Simulation summary

Q: What does rev-vdW-DF2 give for the Ni(111)-mediated dissociation Si(CH3)(OC(CH3)(CHC(CH3)(O)))_ad → SiOC(CH3)(CHC(CH3)(O))_ad + CH3_ad?
A: The C-Si bond length in the transition state (breaking bond) is 2.62 Å, the modulus of the imaginary harmonic frequency of the transition structure on a rigid slab is 140 cm^-1, the net Bader charge of the adsorbate at the transition state is -0.08 e and the ZPE correction to Ea,fwd is -0.05 eV.

Task: estimate the rev-vdW-DF2 result for the surface reaction SiH2CH2CHCH2(a) → CH2CHCH2(a) + SiH2(a) over Si-terminated PtSi(011) (axes b < a < c).
Answer: C-Si bond length in the transition state (breaking bond) 2.32 Å, modulus of the imaginary harmonic frequency of the transition structure on a rigid slab 104 cm^-1, net Bader charge of the adsorbate at the transition state 0.08 e and ZPE correction to Ea,fwd -0.03 eV

Q: What does rev-vdW-DF2 give for the elementary step cyclo[C(CH2CH3)(SiI2)CHCHCHCH]* → C5H4Et* + SiI2* on the silicon-terminated CoSi2(111) surface?
A: The C-Si bond length in the transition state (breaking bond) is 2.77 Å, the modulus of the imaginary harmonic frequency of the transition structure on a rigid slab is 100 cm^-1, the net Bader charge of the adsorbate at the transition state is -1.18 e and the ZPE correction to Ea,fwd is -0.04 eV.

Task: estimate the rev-vdW-DF2 result for the dissociation of adsorbed SiH2CH3 into adsorbed CH3 and SiH2 on Si-terminated hexagonal MoSi2(10-11) (remark: the barrier may be far too high, as the path may not begin at the reactant's lowest pose).
Answer: C-Si bond length in the transition state (breaking bond) 2.12 Å, modulus of the imaginary harmonic frequency of the transition structure on a rigid slab 194 cm^-1, net Bader charge of the adsorbate at the transition state -0.19 e and ZPE correction to Ea,fwd -0.01 eV

Task: estimate the rev-vdW-DF2 result for SiI2CH3(a) → CH3(a) + SiI2(a) on the molybdenum (110) surface (remark: a reactant or product has no intact minimum; further bonds break past the saddle).
Answer: C-Si bond length in the transition state (breaking bond) 2.54 Å, modulus of the imaginary harmonic frequency of the transition structure on a rigid slab 231 cm^-1, net Bader charge of the adsorbate at the transition state -0.78 e and ZPE correction to Ea,fwd -0.08 eV

Q: What does rev-vdW-DF2 give for the SiF3CH3_ads → CH3_ads + SiF3_ads step on the Ru/Si-terminated surface of CsCl-type RuSi(110) (remark: DFT didn't follow the whole path)?
A: The C-Si bond length in the transition state (breaking bond) is 1.95 Å, the modulus of the imaginary harmonic frequency of the transition structure on a rigid slab is 119 cm^-1, the net Bader charge of the adsorbate at the transition state is -0.19 e and the ZPE correction to Ea,fwd is -0.03 eV.